Computed values

At the HSE06 level, Hf2AsPS2 (Imm2) shows a computed band gap with SOC of 0.00 eV.